## bare (100) facet of ZrN, etch step *NH2 + *NH → *N + NH3(g) (NH3 forming from NH2 and a neighbouring NH; once the site has reacted with 3 HF), surface unit cell of 1.36 nm²
rev-vdW-DF2//r2SCAN+rVV10 results
remark: not checked against measurements; a better way to the gas may need less; its electronic state is in doubt
energy of the desorbed gaseous product relative to its adsorbed state: 1.49 eV

## aqueous conversion of [WO2(C6H5O)(OH)2]⁻ (trigonal bipyramidal, singlet, ligand bound by 1 phenolic O) to [WO3(C6H5O)]⁻ (tetrahedral, singlet, ligand bound by 1 phenolic O), balanced by liquid water; ligand, in any protonation state: phenolate
ωB97M-V/SMD//B3LYP-D4 with no outer waters results
remark: not checked against measurements
ΔG° at 25 °C: -4.6 kJ/mol

## near-interface Si vacancy, HfO2/SiO2 on (001) Si0.75Ge0.25 strained to the Si lattice, 3.1 Å into Si0.75Ge0.25 from interface 1 (top (001) face of Si0.75Ge0.25, in contact with SiO2)
HSE06 hybrid DFT results
remark: one site in one model; a metastable level; a nearby site is lower; a lower state of another sort isn't counted; this method missed its lab check
Et − Ev (0/-1), Si0.75Ge0.25: 0.34 eV

## β-Si3N4(0001) with 6.0 NH2 and 6.0 NH per nm², band of the antisymmetric N-H stretch of weakly hydrogen-bonded NH2 bonded to Si (one mode per cell) at the reacting site before the step N-HfCl(NH2)2* + NH3 → N-Hf(NH2)3* + HCl (earlier: HfCl4 binds at N-H and loses Cl as HCl, then NH3 replaces the grafted group's Cl with NH2, releasing HCl (twice)), 1.5 nm² cell
rev-vdW-DF2 results
remark: not checked against measurements
infrared intensity per cell for polarization perpendicular to the surface: 2.7 km/mol